Simulation summary

compound	symmetry	theory	mean electron mass [electron masses]
MgCdZn2O4	Pmm2	RPBE	0.19